Computed values

When MnNi₉Ge₂ in P4/mmm is calculated with r²SCAN+SOC, the magnetization due to electron spin is 0.60 T. When the 155Gd Mössbauer spectrum of Li4GdBiO6 in C2 is calculated with DFT-r2SCAN, the Gd isomer shift relative to the SmPd₃ source is 0.43 mm/s, the Gd quadrupole interaction eQV_zz is 5.26 mm/s, the principal EFG component V_zz at the Gd site is 11.9 ×10²¹ V/m² and the gadolinium electric field gradient (EFG) asymmetry parameter is 0.26.